Computed values

| compound | symmetry | method | remark | average electron effective mass [m0] |
|---|---|---|---|---|
| ordered HfNCl0.5Br0.5 | R3m, no. 160 | PBE+D3(BJ) | - | 0.96 |
| NaH3SeO5 | Cc, no. 9 | r2SCAN meta-GGA | - | 0.64 |
| ordered InTe0.5Se0.5 | R3m, no. 160 | PW91 | doubtful: the gap is so narrow that the bands may be inverted | 0.07 |
| NaLiCO3 | C2/m, no. 12 | DFT (PBE) | - | 0.71 |